{"formula": "Na₂Hg(SO₄)₂", "sg": "No. 15", "xc": "r²SCAN+SOC", "valence spin splitting [meV]": 0.00, "valence spin splitting coefficient α [eV Å]": 0.00, "conduction spin splitting [meV]": 0.00, "conduction spin splitting coefficient α [eV Å]": 0.00}
{"formula": "Mg₆PdZn", "sg": "No. 139", "xc": "DFT (r2SCAN)", "permittivity at 633 nm (ε1)": -26, "permittivity at 633 nm (ε2)": 20}
{"formula": "Mo4Rh5Zn", "sg": "P4/mmm", "xc": "DFT (r2SCAN)", "electrons per atom (filled shells, Mo 4d)": 5.1, "band centre from the Fermi level (filled shells, Mo 4d) [eV]": -2.80, "electrons per atom (filled shells, Rh 4d)": 8.2, "band centre from the Fermi level (filled shells, Rh 4d) [eV]": -3.04, "electrons per atom (filled shells, Zn 3d)": 10, "band centre from the Fermi level (filled shells, Zn 3d) [eV]": -7.14}
{"formula": "Hf₆Rh₇Ga₁₆", "sg": "No. 225", "xc": "DFT (r2SCAN)", "permittivity at 633 nm (ε1)": 10, "permittivity at 633 nm (ε2)": 20}
{"formula": "BaCrSe₃", "sg": "No. 20", "xc": "r²SCAN+rVV10", "largest spin moment within a sphere [μB]": 2.68, "best other order less best altermagnet [meV per magnetic atom]": -33}
{"formula": "Mn₂S₃", "sg": "No. 148", "xc": "DFT (r2SCAN)", "bulk modulus [GPa]": 50}
{"formula": "La6CoRh2Pt", "sg": "R3", "xc": "DFT (r2SCAN)", "electrons per atom (filled shells, Rh 4d)": 8.3, "band centre from the Fermi level (filled shells, Rh 4d) [eV]": -2.71, "electrons per atom (filled shells, Pt 5d)": 8.9, "band centre from the Fermi level (filled shells, Pt 5d) [eV]": -3.84}
{"formula": "CaV2O4", "sg": "C2221", "xc": "DFT (r2SCAN)", "mean spins with what they induce (V) [μB]": 1.87}
{"formula": "HfZnPN", "sg": "No. 166", "xc": "DFT (r2SCAN)", "mean electron mass [electron masses]": 0.71}
{"formula": "pyrite-type PtBi₂", "xc": "r²SCAN+rVV10", "states at the Fermi level per eV per atom of its element (Pt 5d)": 0.12, "states at the Fermi level per eV per atom of its element (Bi 6s)": 0.029, "states at the Fermi level per eV per atom of its element (Bi 6p)": 0.28}
{"formula": "VMn2Co", "sg": "Fm-3m", "xc": "DFT (r2SCAN)", "energy of formation [eV per atom]": -0.19}
{"formula": "MgTi₂CoIr₂Ga₂", "sg": "No. 115", "xc": "DFT (r2SCAN)", "states at the Fermi level per eV per atom of its element (Ti 3d)": 0.82, "states at the Fermi level per eV per atom of its element (Co 3d)": 0.56, "states at the Fermi level per eV per atom of its element (Ir 5d)": 0.25, "states at the Fermi level per eV per atom of its element (Ga 4s)": 0.018, "states at the Fermi level per eV per atom of its element (Ga 4p)": 0.26}
{"formula": "Ca₃Ni₃PdO₈", "sg": "No. 166", "xc": "r²SCAN+U", "hole mass (in the ab plane) [m_e]": 1.9}
{"formula": "Pd₃SbAs", "sg": "No. 12", "xc": "DFT (r2SCAN)", "electrons per atom (filled shells, Pd 4d)": 9.2, "band centre from the Fermi level (filled shells, Pd 4d) [eV]": -3.37, "electrons per atom (filled shells, Sb 5s)": 1.7, "band centre from the Fermi level (filled shells, Sb 5s) [eV]": -9.58, "electrons per atom (filled shells, Sb 5p)": 3.1, "band centre from the Fermi level (filled shells, Sb 5p) [eV]": -4.03}
{"formula": "Ba₂BiMgO₆", "sg": "No. 225", "xc": "DFT (r2SCAN)", "states at Fermi level with spin-orbit coupling [per eV per atom]": 0.55}
{"formula": "BaAu2Ge", "sg": "I-4m2", "xc": "DFT (r2SCAN)", "unscreened plasma energy of free electrons [eV]": 2.52, "least unscreened plasma energy over polarisations [eV]": 2.31, "sunlight absorbed by an opaque piece [%]": 57, "daylight through a 10 nm film [%]": 22, "width of hyperbolic range [eV]": 0.00, "mean interband ε2 from 800 to 2500 nm": 6.9}
{"formula": "Mg₆PdIn₂", "sg": "No. 189", "xc": "DFT (r2SCAN)", "electrons per atom (filled shells, Pd 4d)": 9.7, "band centre from the Fermi level (filled shells, Pd 4d) [eV]": -3.37, "electrons per atom (filled shells, In 5s)": 1.6, "band centre from the Fermi level (filled shells, In 5s) [eV]": -5.59, "electrons per atom (filled shells, In 5p)": 3.4, "band centre from the Fermi level (filled shells, In 5p) [eV]": -2.55}
{"formula": "Ca₃GeN", "sg": "No. 221", "xc": "DFT (r2SCAN)", "site moments (Ge) [μB]": 0.30}
{"formula": "Na3CoSc3O8", "sg": "R-3m", "xc": "r²SCAN+U", "mean Bader basin volume (Na) [Å³]": 8.0, "mean Bader basin volume (Co) [Å³]": 7.1, "mean Bader basin volume (Sc) [Å³]": 8.4, "mean Bader basin volume (O) [Å³]": 15.1}
{"formula": "Mg₂Ir₅AlP₂", "sg": "No. 127", "xc": "DFT (r2SCAN)", "states at the Fermi level [per eV per atom]": 0.26}
{"formula": "TiTa₃In₂C₂", "sg": "No. 156", "xc": "DFT (r2SCAN)", "energy of formation [eV per atom]": -0.57}
{"formula": "In2HfF6", "sg": "P-3m1", "xc": "r²SCAN+SOC", "r2SCAN gap with the coupling [eV]": 3.42}
{"formula": "CoAl₂", "sg": "No. 189", "xc": "DFT (r2SCAN)", "energy of formation [eV per atom]": -0.33}
{"formula": "KIn(BF₄)₂", "sg": "No. 147", "xc": "DFT (r2SCAN)", "energy above hull [meV/atom]": 30, "cohesive energy [eV/atom]": 4.85, "density [g/cm³]": 2.65}
{"formula": "Ca₂Ni₃ZnGe₄", "sg": "No. 115", "xc": "DFT (r2SCAN)", "volume [Å³ per atom]": 16.6}
{"formula": "PdTa₄S₈", "sg": "No. 194", "xc": "DFT (r2SCAN)", "mean Bader basin volume (Pd) [Å³]": 15.8, "mean Bader basin volume (Ta) [Å³]": 12.9, "mean Bader basin volume (S) [Å³]": 21.7}
{"formula": "Mg₂Rh₅SiP₂", "sg": "No. 127", "xc": "DFT (r2SCAN)", "mean interband ε2 from 800 to 2500 nm": 31}
{"formula": "YInTeO₆", "sg": "No. 163", "xc": "DFT (r2SCAN)", "field gradient Vzz (Y) [×10²¹ V/m²]": -0.39, "field gradient's asymmetry (Y)": 0.00, "field gradient Vzz (In) [×10²¹ V/m²]": 7.24, "field gradient's asymmetry (In)": 0.00, "quadrupole coupling size (In) [MHz]": 135, "highest NQR line (In) [MHz]": 22.5}
{"formula": "CaPd₆In₆", "sg": "No. 71", "xc": "DFT (r2SCAN)", "absorption of a small sphere in water (400 to 700 nm) [μm²/μm³]": 21, "absorption of a small sphere in water (700 to 1350 nm) [μm²/μm³]": 4.7}
{"formula": "Hf₃CoNi₂Al₃", "sg": "No. 189", "xc": "DFT (r2SCAN)", "colour CIELAB (L*)": 81, "colour CIELAB (a*)": -2, "colour CIELAB (b*)": 3, "colour CIELAB (C*)": 4}
{"formula": "Mn₄Ni₁₅Si", "sg": "No. 123", "xc": "DFT (r2SCAN)", "states at the Fermi level [per eV per atom]": 0.46}
{"formula": "ordered Hf₁.₅Zr₀.₅Pt", "sg": "No. 99", "xc": "DFT (r2SCAN)", "nearest neighbours (Hf–Pt) [Å]": 2.85, "nearest neighbours (Zr–Pt) [Å]": 2.91}